| compound | space group | system | method | remark | result |
|---|---|---|---|---|---|
| Ni3Si | Pm-3m | +1% [110] uniaxial strain | r2SCAN-L | - | DOS within ~0.2 eV of E_F 0.583 states/eV per atom; mean carrier speed at the Fermi energy 1.488 10⁵ m/s; energy relative to the unstrained structure 0.870 meV atom⁻¹; stress along the uniaxial loading direction (positive for tension) 2.783 GPa |
| TiMnTe4 | P-3m1 | at a pressure of 0.5 GPa | rVV10 | - | atomic volume 27 Å3/atom |
| IBrCl2 | P-1 | at a pressure of 8 GPa | HSE06+D3 | without LO-TO splitting | highest-frequency Γ mode without LO–TO splitting 349 cm-1 |
| TiTaCN | R-3m | - | HSE06 | - | calculated bandgap 0.0 eV |
| La2Sn2S3OCl2 | Pm | - | r²SCAN | - | atomic volume 30 Å3/atom |
| AgTi4 | I4/mmm | - | HISS | without LO-TO splitting | highest-frequency Γ mode without LO–TO splitting 278 cm-1 |
| AgAl2B6 | P6/mmm | - | PET-OMat-S (machine-learned potential) | - | atomic volume 9 Å3/atom |
| LuSc2InN4 | Pmmm | - | HSEsol | - | calculated minimum direct band gap 1.649 eV |